Calculated properties

compound & space group & case & functional & density of electronic states g(E) within roughly 0.4 eV on either side of the Fermi level [states/eV per atom] \\
\hline
trigonal ZrTi$_3$C$_2$S$_2$ & P3m1, No. 156 & neutral S vacancy defect ($\mathrm{Vac_{S}}$) (next to 6 Ti), 32-atom simulation cell & HISS & 0.264 \\
LuIrAl & P-62m & Sn substituting for Al, 16.7% Sn & r2SCAN & 0.561 \\
rhombohedral Ge$_2$Si$_5$C$_5$Sn$_2$ & R3m, No. 160 & - & LDA & 0.128 \\
Mg3Y3AuAgCu & P3 & neutral B interstitial, 27-atom cell & vdW-DF3-opt1 & 0.761 \\